Simulation summary

According to PBE0-D3(BJ)//ωB97X-D3(BJ), H⁻ formation from gas-phase ZrH by electron attachment with loss of atomic Zr (remark: not checked against measurements; a ground state's spin is unsure; an atom's spin-orbit lowering may be too small) has a thermochemical threshold energy at 0 K of 2.23 eV. At the PBE0-D3(BJ)//ωB97X-D3(BJ) level, the gas-phase ion-pair formation e⁻ + SnPhCl3 → SnPhCl2⁺ + Cl⁻ + e⁻ (remark: not checked against measurements) shows a thermochemical threshold energy at 0 K of 7.56 eV. At the B2GP-PLYP-D3(BJ)//ωB97X-D3(BJ) level, F⁺ fragment ion production via e⁻ + FeF2(CO)2 → FeF(CO)2 + F⁺ + 2e⁻ in the gas phase (remark: not checked against measurements; a ground state's spin is unsure; spin-contaminated) shows a thermochemical threshold energy at 0 K of 22.13 eV. According to r²SCAN-D4//ωB97X-D3(BJ), the C2H3F + F⁻ channel of DEA to gaseous CH2FCHF (parent molecule: 1,2-difluoroethyl radical) (remark: not checked against measurements) has a thermochemical threshold energy at 0 K of -1.10 eV. At the ωB97M-V//ωB97X-D3(BJ) level, the InF2⁺ + NH2 + 2e⁻ channel in electron ionization of gas-phase InF2(NH2) (remark: not checked against measurements) shows a thermochemical threshold energy at 0 K of 11.90 eV. At the PBE0-D3(BJ)//ωB97X-D3(BJ) level, the gas-phase dissociative electron attachment e⁻ + Se(SiMe3)Cl → Se(SiMe3) + Cl⁻ (remark: not checked against measurements) shows a thermochemical threshold energy at 0 K of -0.85 eV. According to r²SCAN-D4//ωB97X-D3(BJ), the gas-phase ion-pair formation e⁻ + SiClI → SiI⁺ + Cl⁻ + e⁻ (remark: not checked against measurements) has a thermochemical threshold energy at 0 K of 8.06 eV. According to PBE0-D3(BJ)//ωB97X-D3(BJ), the gas-phase ion-pair formation e⁻ + HfF4(NMe3) → HfF3(NMe3)⁺ + F⁻ + e⁻ (remark: not checked against measurements) has a thermochemical threshold energy at 0 K of 8.95 eV. According to r²SCAN-D4//ωB97X-D3(BJ), the gas-phase DI channel e⁻ + GeF2I2 → 2e⁻ + GeFI2⁺ + F (remark: not checked against measurements) has a thermochemical threshold energy at 0 K of 13.01 eV. According to PBE0-D3(BJ)//ωB97X-D3(BJ), the gas-phase dissociative ionization e⁻ + FeCpH(CO)2 → FeH(CO)2 + Cp⁺ + 2 e⁻ (remark: not checked against measurements; the double hybrid and the other functionals disagree; a ground state's spin is unsure) has a thermochemical threshold energy at 0 K of 12.16 eV. At the r²SCAN-D4//ωB97X-D3(BJ) level, e + CF3CO → CF2CO⁻ + F (gas-phase dissociative attachment, rearranged anion) (parent molecule: trifluoroacetyl radical) (remark: not checked against measurements) shows a thermochemical threshold energy at 0 K of 2.51 eV. According to B2GP-PLYP-D3(BJ)//ωB97X-D3(BJ), the gas-phase ion-pair formation e⁻ + InMe2(iBu) → InMe2⁻ + iBu⁺ (rearranged) + e⁻ (remark: not checked against measurements) has a thermochemical threshold energy at 0 K of 7.78 eV. At the B2GP-PLYP-D3(BJ)//ωB97X-D3(BJ) level, the gas-phase ion-pair formation e⁻ + Ir(hfac)(CO) → Ir(CO)⁺ + hfac⁻ + e⁻ (hfac: hexafluoroacetylacetonato) (remark: not checked against measurements) shows a thermochemical threshold energy at 0 K of 8.49 eV. According to ωB97M-V//ωB97X-D3(BJ), the dissociative attachment of a free electron to OsOF4 (gas phase, products OsF4⁻ and O) (remark: not checked against measurements) has a thermochemical threshold energy at 0 K of 0.48 eV. At the r²SCAN-D4//ωB97X-D3(BJ) level, the gas-phase dissociative ionization e⁻ + CoCl(CO)3 → CoCl(CO)2 + CO⁺ + 2 e⁻ (remark: not checked against measurements; a ground state's spin is unsure) shows a thermochemical threshold energy at 0 K of 15.05 eV. According to PBE0-D3(BJ)//ωB97X-D3(BJ), the gas-phase DI channel e⁻ + SiF3(NCO) → 2e⁻ + SiF2(NCO)⁺ + F (remark: not checked against measurements) has a thermochemical threshold energy at 0 K of 15.10 eV. At the r²SCAN-D4//ωB97X-D3(BJ) level, the gas-phase ion-pair formation e⁻ + Si(OMe)3(OEt) → Si(OMe)3⁺ + OEt⁻ + e⁻ (remark: not checked against measurements) shows a thermochemical threshold energy at 0 K of 9.66 eV. At the ωB97M-V//ωB97X-D3(BJ) level, the gas-phase dissociative electron attachment e⁻ + InMe2(OPh) → InMe2⁻ + OPh (remark: not checked against measurements) shows a thermochemical threshold energy at 0 K of 1.65 eV. At the r²SCAN-D4//ωB97X-D3(BJ) level, gas-phase dissociative attachment (e + Sc(NH2)2 → NH2⁻ + Sc(NH2)) (remark: not checked against measurements) shows a thermochemical threshold energy at 0 K of 3.38 eV. At the CCSD(T)//ωB97X-D3(BJ) level, the gas-phase dissociative electron attachment e⁻ + Si(OMe)3 → Si(OMe)2 + OCH3⁻ (remark: not checked against measurements) shows a thermochemical threshold energy at 0 K of 1.29 eV. According to CCSD(T)//ωB97X-D3(BJ), H⁺ fragment ion production via e⁻ + MoHF → MoF + H⁺ + 2e⁻ in the gas phase (remark: not checked against measurements) has a thermochemical threshold energy at 0 K of 16.16 eV. According to B2GP-PLYP-D3(BJ)//ωB97X-D3(BJ), the gas-phase dissociative ionization e⁻ + GaH2(NHtBu) → GaH2 + NHtBu⁺ (rearranged) + 2 e⁻ (remark: not checked against measurements) has a thermochemical threshold energy at 0 K of 8.72 eV. At the PBE0-D3(BJ)//ωB97X-D3(BJ) level, the gas-phase dissociative ionization e⁻ + IrCp(CO)(PH3) → IrCp(PH3) + CO⁺ + 2 e⁻ (remark: not checked against measurements) shows a thermochemical threshold energy at 0 K of 17.18 eV. At the r²SCAN-D4//ωB97X-D3(BJ) level, the gas-phase dissociative ionization e⁻ + MoCl5(NH2) → MoCl5⁺ + NH2 + 2 e⁻ (remark: not checked against measurements) shows a thermochemical threshold energy at 0 K of 10.44 eV. At the B2GP-PLYP-D3(BJ)//ωB97X-D3(BJ) level, the gas-phase dissociative electron attachment e⁻ + MoO2Cl(OEt) → MoO2(OEt) + Cl⁻ (remark: not checked against measurements) shows a thermochemical threshold energy at 0 K of 0.93 eV. At the PBE0-D3(BJ)//ωB97X-D3(BJ) level, the gas-phase dissociative ionization e⁻ + AlMe(NMe3) → Al(NMe3) + CH3⁺ + 2 e⁻ (remark: not checked against measurements) shows a thermochemical threshold energy at 0 K of 12.80 eV. At the r²SCAN-D4//ωB97X-D3(BJ) level, the gas-phase ion-pair formation e⁻ + SiH2(nPr) → SiH(nPr)⁺ + H⁻ + e⁻ (remark: not checked against measurements) shows a thermochemical threshold energy at 0 K of 10.00 eV. According to B2GP-PLYP-D3(BJ)//ωB97X-D3(BJ), electron-impact ion-pair formation from gas-phase GeCl(OH)3 giving Ge(OH)3⁺ and Cl⁻ (remark: not checked against measurements) has a thermochemical threshold energy at 0 K of 8.23 eV. According to PBE0-D3(BJ)//ωB97X-D3(BJ), the gas-phase ion-pair formation e⁻ + SnOCl → SnCl⁺ + O⁻ + e⁻ (remark: not checked against measurements) has a thermochemical threshold energy at 0 K of 9.17 eV. According to B2GP-PLYP-D3(BJ)//ωB97X-D3(BJ), gas-phase dissociative attachment (e + Zr(SiH3)Cl3 → SiH3⁻ + ZrCl3) (remark: not checked against measurements) has a thermochemical threshold energy at 0 K of 1.17 eV. At the ωB97M-V//ωB97X-D3(BJ) level, the gas-phase ion-pair formation e⁻ + MoCl3(OiPr) → MoCl3⁻ + OiPr⁺ (rearranged) + e⁻ (remark: not checked against measurements) shows a thermochemical threshold energy at 0 K of 6.38 eV. According to r²SCAN-D4//ωB97X-D3(BJ), the gas-phase dissociative electron attachment e⁻ + NbF4(NCO) → NbF4 + NCO⁻ (remark: not checked against measurements) has a thermochemical threshold energy at 0 K of 0.63 eV.